180° polarization domain wall on the (100) plane of orthorhombic Hf0.5Zr0.5O2 (space group No. 29, Pca2_1), with the tetragonal pattern reversed and the polar layers in register, cations ordered in planes that alternate along c by r²SCAN+rVV10 -> mean bond length dav of Hf away from the domain wall 2.144 Å, mean bond length dav of Zr away from the domain wall 2.160 Å, avg. Hf bond length, DW region 2.154 Å, avg. Zr bond length, DW region 2.172 Å, average Hf bond length in the activated state for wall propagation 2.135 Å, average Zr bond length in the activated state for wall propagation 2.171 Å
180° polarization domain wall on the (100) plane of orthorhombic HfO2 (space group No. 29, Pca2_1), tetragonal motif and polar-layer registry both preserved, strains εaa = -1.5% and εbb = 0% transverse to the polarization by r²SCAN+rVV10 -> mean bond length dav of Hf away from the domain wall 2.136 Å, avg. Hf bond length, DW region 2.130 Å, average Hf bond length in the activated state for wall propagation 2.140 Å